Simulation summary

[DFT (r2SCAN)] Nb3CrN4 in R-3m (remark: doubtful): energy of formation = -1.05 eV per atom
[DFT (PBEsol)] Hf2O8SiTi in Cmm2: volume = 10.7 Å³ per atom
[PET-OMAD-S (machine-learned potential)] ordered Cd0.2Hg0.8Se in I-4: elastic constant C44 = 21.62 GPa, Poisson's ratio (Hill average) = 0.372, longitudinal speed of sound in a polycrystal = 3.007 km/s, transverse speed of sound in a polycrystal = 1.357 km/s, elastic Debye temperature = 148.9 K
[PBEsol+DMFT] IrMoO6Ru in P3m1, (0001)-plane biaxial strain: -3.6%, cell clamped out of plane: largest lasting moment of a d shell in the paramagnet = 1.757 μB, largest instantaneous moment of a d shell = 2.122 μB
[DFT (r2SCAN)] Cu4Mn5Ni in P3m1 (remark: not the ground state): net moment = 1.98 μB per atom
[DFT (r2SCAN)] TlCuF3 in Pm-3m: volume = 13.7 Å³ per atom
[DFT (r2SCAN)] Ge6VZr2 in C222: energy of formation = -0.36 eV per atom
[DFT (r2SCAN)] TiCoRhSi in Cmmm, +1% biaxial strain in the (001) plane: density of states within about 0.4 eV of the Fermi level = 0.589 states/eV per atom, energy relative to the unstrained cell = 3.320 meV/atom, mean in-plane stress, positive in tension = 4.481 GPa
[r2SCAN+D3(BJ)] InSSb in C2/m: energy of formation = -0.46 eV per atom
[DFT (r2SCAN)] CPbZr2 in P6_3/mmc: density of states within about 0.2 eV of the Fermi level = 0.403 states/eV per atom
[PET-OMat-S (machine-learned potential)] Br2O4Pb2SnTe in Amm2, -1.2% biaxial strain parallel to (100): volume = 20.7 Å³ per atom
[DD-r2SCANH] Rb2FeF5 in P4/mmm: calculated band gap = 9.31 eV